Task: estimate the r²SCAN ΔSCF on r²SCAN+rVV10 geometries result for an O atom (in C6H15O3Ti; bonded to C and Ti, and to Hf of the surface) of the adsorbed product of the step O-Ti(OiPr)3* + H2O → O-Ti(OH)(OiPr)2* + iPrOH (earlier: Ti(OiPr)4 binds at O-H and loses OiPr as iPrOH) on hydroxylated m-HfO2(-111) with terminal and bridging OH coverages of 2.3 and 2.3 nm⁻² (coverage 0.76 per nm²) (remark: its lab check passed, but had no case like this; the product may have lower forms).
Answer: core-level O 1s binding energy (from the vacuum level of the adsorbate-free surface, calibrated to one measured line) 536.49 eV, core-level O 1s binding-energy shift (relative to the substrate's own line) 1.29 eV, initial-state part of the O 1s shift (relative to the substrate's own line) 0.83 eV and final-state (screening) part of the O 1s shift (relative to the substrate's own line) 0.46 eV

Task: estimate the r²SCAN ΔSCF on r²SCAN+rVV10 geometries result for a surface O atom (bonded to H and Si, and to Sr of the adsorbate; 0.1 Å above the adsorbate-free surface's top heavy atom; one of 2 alike) beside reacted Sr(C5Me5)2 (split into C10H15Sr (on O) and C10H16 (with H from the slab, with no bond to the surface)) on hydroxylated α-cristobalite SiO2(101) (single silanols, 4.9 OH/nm²) (coverage 0.61 per nm²) (remark: its lab check passed, but had no case like this; other products may be lower).
Answer: core-level O 1s binding energy (from the vacuum level of the adsorbate-free surface, calibrated to one measured line) 539.06 eV, core-level O 1s binding-energy shift (relative to the substrate's own line) 1.09 eV, initial-state part of the O 1s shift (relative to the substrate's own line) 0.75 eV and final-state (screening) part of the O 1s shift (relative to the substrate's own line) 0.34 eV